We ran DFT-PBEsol on NaCe4S5 [I4/m, #87] (temperature: 300) and found that its share of the heat-carrying phonons' scattering that is by four-phonon collisions at 300 K by the Boltzmann equation in PBEsol is 14.6 % and its free path beyond which half of the heat is carried at 300 K by the Boltzmann equation in PBEsol is 217.8 nm. When YbMg2Bi2 [P-3m1, #164] (temperature: 300) is calculated with DFT-PBEsol, the share of the heat-carrying phonons' scattering that is by four-phonon collisions at 300 K by the Boltzmann equation in PBEsol is 20.4 % and the free path beyond which half of the heat is carried at 300 K by the Boltzmann equation in PBEsol is 17.8 nm. We ran DFT-PBEsol on NiAsO3 [P2_1/c, #14] (temperature: 300) and found that its share of the heat-carrying phonons' scattering that is by four-phonon collisions at 300 K by the Boltzmann equation in PBEsol is 8.2 % and its free path beyond which half of the heat is carried at 300 K by the Boltzmann equation in PBEsol is 11.1 nm. When cobalt gallate (CoGa2O4) [Fd-3m, #227] (temperature: 300) is calculated with DFT-PBEsol, the share of the heat-carrying phonons' scattering that is by four-phonon collisions at 300 K by the Boltzmann equation in PBEsol is 4.0 % and the free path beyond which half of the heat is carried at 300 K by the Boltzmann equation in PBEsol is 152.6 nm. When Mg3NiO4 [Pm-3m, #221] (temperature: 300, grain: 20) is calculated with DFT-PBEsol, the share of the heat-carrying phonons' scattering that is by four-phonon collisions at 300 K by the Boltzmann equation in PBEsol is 9.0 % and the free path beyond which half of the heat is carried at 300 K by the Boltzmann equation in PBEsol is 148.2 nm.